Simulation summary

Q: What does LAK give for a 2D sheet of rhombohedral Sn3PtS8 (space group R-3m, rhombohedral) (1 layer)?
A: The ionization potential is 6.91 eV.

Task: estimate the PET-MAD-S 1.6 (machine-learned potential) result for monoclinic Sr4Cu4Si3Ge5 (space group Cm, monoclinic).
Answer: Debye characteristic temperature from elastic data 324.6 K

Q: What does PBEsol give for Ta4Co5 (space group I4/mmm)?
A: The lowest optical phonon frequency at Γ (imaginary shown as negative) is 84.29 cm^-1.

Q: What does MACE-MPA-0 (machine-learned potential) give for cubic Sc2Rh6B (space group Fm-3m, cubic)?
A: The lowest optical phonon frequency at Γ (imaginary shown as negative) is 103.8 cm^-1.

Task: estimate the HSE06 result for orthorhombic Mg3ZnO4 (space group Imm2, orthorhombic).
Answer: lattice parameter a 3.479 angstrom, b-axis length 8.478 angstrom, lattice parameter c 6.014 angstrom, density ρ 3.787 g cm⁻³, mean NN distance 2.004 angstrom and shortest interatomic distance 1.996 angstrom

Task: estimate the HISS+SOC result for the (10-10) face of trigonal In2Ga4As3Sb3 (space group P31m, trigonal) (12.7 Å film).
Answer: theoretical E_g^dir 1.303 eV

Q: What does r2SCAN give for the (100) surface of Mo2Rh2Pt5 (space group C2/m) (8.2 Å film)?
A: The surface energy per unit area is 2.28 J/m².

Task: estimate the MACE-MPA-0 (machine-learned potential) result for orthorhombic RuCo2Ni3Al6 (space group Pmm2, orthorhombic).
Answer: bulk modulus B_0 179 GPa

Q: What does HSE06 give for the (010) face of monoclinic Al2Cu (space group P21/m, monoclinic) (9.7 Å film) (remark: doubtful: it includes the strain energy of another functional's geometry)?
A: The surface energy per unit area is 0.97 J/m².

Q: What does PET-MAD-S 1.6+D3(BJ) (machine-learned potential) give for the (010) surface of Cd2SeTe (space group Cm) (6.7 Å film)?
A: The surface energy per unit area is 0.40 J/m².

Q: What does optPBE-vdW give for the (001) face of orthorhombic YZr5In6 (space group Immm, orthorhombic) (6.7 Å film)?
A: The WF is 4.02 eV.

Q: What does HSE12s give for the (100) face of monoclinic NbPt6Ni2 (space group C2/m, monoclinic) (11.0 Å film) (remark: doubtful: it includes the strain energy of another functional's geometry)?
A: The surface energy per unit area is 1.76 J/m².

Q: What does r2SCAN give for monoclinic cobalt phosphosulfide (CoPS) (space group P21/c, monoclinic)?
A: The formation energy is -0.63 eV/atom.

Task: estimate the PBEsol result for hexagonal Au5Ag (space group P-6m2, hexagonal).
Answer: DOS near E_F (about ±0.4 eV) 0.290 states/eV per atom

Task: estimate the RS-DDH result for a neutral S vacancy (site 3 of 7) in monoclinic ZrSn3S7Se (space group Pm, monoclinic) (36-atom cell).
Answer: theoretical largest spacing between adjacent energy levels near the Fermi level 1.282 eV and theoretical HOMO-LUMO energy gap ΔE_HL 1.282 eV

Task: estimate the r2SCAN+D3(BJ)-ATM result for a vanadium dopant on a Te site in tetragonal Fr4TeO5 (space group I4, tetragonal) (1 in 4) (remark: doubtful: the cell's symmetry or starting geometry may have kept it from a lower structure).
Answer: theoretical largest spacing between adjacent energy levels near the Fermi level 1.277 eV and theoretical HOMO-LUMO energy gap ΔE_HL 0.736 eV

Task: estimate the LDA result for hexagonal Ti2Sn (space group P63/mmc, hexagonal).
Answer: DOS near E_F (about ±0.4 eV) 0.979 states/eV per atom

Task: estimate the PET-OMat-S (machine-learned potential) result for rhombohedral NiCu2Al (space group R3m, rhombohedral).
Answer: cell volume per atom 12.3 A^3/atom

Task: estimate the vdW-DF3-opt2 result for a Ga dopant on a Zn site in tetragonal CdZnO2 (space group I-42d, tetragonal) (1 in 8).
Answer: theoretical HOMO-LUMO energy gap ΔE_HL 0.000 eV

Task: estimate the r2SCAN result for trigonal LaPtSbO6 (space group P312, trigonal).
Answer: theoretical largest spacing between adjacent energy levels near the Fermi level 2.820 eV and theoretical HOMO-LUMO energy gap ΔE_HL 2.820 eV

Q: What does HSE12s give for rhombohedral Ti4VAl2C3 (space group R-3m, rhombohedral)?
A: The DOS near E_F (about ±0.4 eV) is 0.255 states/eV per atom.

Task: estimate the r2SCAN result for the (110) face of tetragonal CrRh2 (space group I4/mmm, tetragonal) (9.4 Å film).
Answer: DOS near E_F (about ±0.2 eV) 1.092 states/eV per atom

Q: What does r2SCAN give for Ni substituting for Co in CoAuSn2 (space group P-3m1) (1 in 9)?
A: The DOS near E_F (about ±0.4 eV) is 0.536 states/eV per atom.

Task: estimate the BEEF-vdW result for an Ir dopant on a Co site (next to 5 Co, 2 Nb and 6 Ti) in monoclinic Ti5NbCo6 (space group C2/m, monoclinic) (1 in 12).
Answer: DOS near E_F (about ±0.4 eV) 0.917 states/eV per atom